Calculated properties

formula  symmetry  system  theory  remark  result
hydroxylated wurtzite ZnO(0001) surface with a bridging OH density of 5.6 nm⁻²  -  reaction O-H* + O-InMe2* → (O)2InMe* + CH4 (later ligand exchange; following O-H* + InMe3 → O-InMe2* + CH4; the grafted In is bonded to one O and one OH of the surface), 1.08 nm² surface cell  transition-state theory on HSE06-D3(BJ)//r2SCAN+rVV10  r2SCAN+rVV10 missed its lab check on barriers; may be largely strain; the polar slab has an unscreened field  log10 of the rate constant in s⁻¹ from an intermediate at 100 °C 0.6; log10 of the rate constant in s⁻¹ from an intermediate at 200 °C 3.2; log10 of the rate constant in s⁻¹ from an intermediate at 300 °C 4.9; log10 of the rate constant in s⁻¹ from an intermediate at 400 °C 6.1
layered hexagonal (held flat) Al0.67Sc0.33N with Zn on 4.17% of the cation sites and O on 4.17% of the anion sites  -  stress-free, one quasi-random Al30Sc16Zn2N46O2 cell  r2SCAN+rVV10  not checked against measurements  energy relative to the wurtzite phase 83.1 meV per formula unit
ditantalum nitride  P$\bar{3}$1m, No. 162  vacancy-mediated Mg diffusion, occupying the Ta lattice site, associated with a missing Ta atom  RPBE on r2SCAN geometries  the same calculation in r2SCAN missed its lab check  diffusion activation energy at constant vacancy concentration 3.60 eV
(11$\bar{2}$1) twin boundary of WC-structure TaN doped with Al on an interstitial site  -  most stable interstitial site that displaces no host atom, one solute atom per 0.66 nm²  r2SCAN meta-GGA  not checked against measurements  energy change on segregation from an interstitial site in bulk TaN (negative if energetically favourable) -5.44 eV
monoclinic hafnia  P2$_{1}$/c, No. 14  Nb-vacancy pair (NbHf–VO), lowest formation energy configuration for each q  r2SCAN meta-GGA  the supercell may bias an open shell's anisotropy; not checked against measurements  biaxial strain coefficient of the formation energy ((001) plane, tensile strain positive) in charge state -1, Fermi energy at the valence-band maximum -31 meV/%; ∂E$_{form}$/∂ε for [100] uniaxial loading with free lateral relaxation, tensile strain positive, charge -1, Fermi energy at the VBM -47 meV/%
interstitial Pt in amorphous InGaZnO$_{4}$  -  +2 charge state, average over supercells  HSE06 on r2SCAN geometries  not checked against measurements; a learned potential made the glass  ΔE‡ for 10 Å migration from the lowest-energy site 3.32 eV
ordered Hf$_{0.5}$Zr$_{0.5}$O$_{2}$  Cmmm, No. 65  K-for-Zr substitution (KZr)  DD-RSH-CAM  -  distance between K and its nearest neighbor O in the +1 charge state 2.30 Å; K displacement from the ideal lattice site, charge state +1 0.54 Å; distance between K and its nearest neighbor O in the 0 charge state 2.31 Å; K displacement from the ideal lattice site, charge state 0 0.43 Å; distance between K and its nearest neighbor O in the -2 charge state 2.34 Å; K displacement from the ideal lattice site, charge state -2 0.21 Å
baddeleyite (zirconium dioxide)  -  Cl-Ga pair (ClO–GaZr), charge +1, spin 1/2, on the O site with 3 Zr at a mean 2.09 Å, about C1 symmetry, nucleus: Zr with 7 O at 2.05 to 2.30 Å, 2.05 Å from the atom with the most spin  r2SCAN on HSE06 geometries  this charge is never the stable one; the isotropic part is numerically unsure by about 3 MHz; the isotropic part lacks core polarization; in a test radical the isotropic part was over 25% off the all-electron value  a$_{iso}$(⁹¹Zr) 12.3 MHz
non-crystalline In–Ga–Zn oxide with [In]:[Ga]:[Zn] = 1:3:6  -  O atom (bonded to 1 In, 1 Ga and 1 Zn; 3.20 Å from the defect) at interstitial H (charge +1; as a hydroxyl; nearest metals Ga at 2.5 Å, Zn at 2.6 Å, In at 3.0 Å, Zn at 3.0 Å and Zn at 3.1 Å)  r2SCAN meta-GGA  not checked against measurements; a learned potential made the glass; without the cell's charged background, about 0.2 eV higher per unit of positive charge; with the core hole its sign may differ  initial-state chemical shift of the O 1s binding energy from its mean in the defect-free film 0.04 eV; ΔE$_{B}$(O 1s, initial state) with respect to the same site in the defect-free cell 0.13 eV
4H-silicon carbide  -  Si-Ti pair (SiC–TiSi), 4H polytype, charge -1, spin 1/2, on the quasi-cubic site of C and the quasi-cubic site of Si, about Cs symmetry, nucleus: Si with 3 C at 1.88 to 1.89 Å and 1 Si at 2.17 Å, 3.82 Å from the atom with the most spin, mean of 2 alike  r2SCAN on HSE06 geometries  a mean over unlike nuclei or directions  spin density integrated over the atom's Voronoi cell 0.009 electrons
Ge:V (Fd-3m, [V] = 6.8×10²⁰ cm⁻³, 1.56% of Ge sites)  -  periodic arrangement of neutral dopant atoms, undoped bulk r2SCAN cell dimensions, without spin-orbit coupling, E$_{CBM}$ evaluated at L  TASK on r2SCAN geometries  not checked against measurements  mean energy of the majority-spin V d level in the conduction band above the valence band edge 1.12 eV; lower edge of the majority-spin V d band in the conduction band relative to the VBM 0.78 eV; majority-spin V d CB resonance, upper edge above E$_{v}$ 1.46 eV; filling of the majority-spin vanadium d level in the conduction band 0.0 %; localization on V of the majority-spin V d level in the CB 52 %
Cl diffusion along the coincidence interface of W(001) with TiN(001)  -  surface cell ratio 8:9, misorientation 45°, ε1 = -0.2% and ε2 = -0.2% in TiN  DFT (PBEsol)  the same calculation in r2SCAN missed its lab check; an idealized interface  segregation energy, E$_{seg}$, with respect to the most stable bulk site in W (negative for attraction) -3.71 eV
parallel bilayer of GaSe-type AlS on PtS2 sliding from AbC AbbA to AbC BccB stacking  -  stacking written from the bottom layer up, anion sites capitalized, lattice mismatch fully accommodated by strain  rev-vdW-DF2  not checked against measurements; this method probably binds layers somewhat too strongly  interlayer binding energy (in AbC AbbA stacking) 17.92 meV/Å²; interlayer sliding barrier for sliding away from AbC AbbA stacking 18.60 meV per unit cell; area-normalised sliding barrier out of AbC AbbA stacking 1.698 meV/Å²; sliding barrier out of AbC BccB stacking 12.64 meV per unit cell
magnesium oxide  Fm$\bar{3}$m, No. 225  Ga-vacancy pair (GaMg–VMg), charge +1, spin 1, about C2v symmetry, nucleus: O with 5 Mg at 2.02 to 2.06 Å, 3.06 Å from the atom with the most spin, mean of 2 alike  r2SCAN on HSE06 geometries  in a test radical the isotropic part was over 25% off the all-electron value  isotropic part of the ¹⁷O hyperfine tensor -6.12 MHz; ¹⁷O dipolar hyperfine coupling T (A∥ = a$_{iso}$ + 2T) -4.03 MHz
a-In-Ga-O (cation ratio In:Ga = 1:2)  -  In atom (bonded to 7 O; 3.53 Å from the defect) at an O vacancy (charge 0; the missing O was bonded to 2 Ga; nearest metals Ga at 1.6 Å, Ga at 1.7 Å, Ga at 2.6 Å, In at 3.3 Å and In at 3.5 Å)  r2SCAN meta-GGA  such values missed their lab check, which had only other elements; a learned potential made the glass  ¹¹⁵In C_Q -89 MHz; η$_{Q}$ 0.31
CH$_{3}$CCH* → CH$_{2}$CCH* + H* on the Al-terminated NiAl(100) surface  -  -  r2SCAN+rVV10//rev-vdW-DF2  not checked against measurements  reaction energy for separately adsorbed reactants and products -0.40 eV